Simulation summary

r2SCAN run on Ir₅RhCr₆ (Immm, #71) finished: formation energy = -0.22 eV atom⁻¹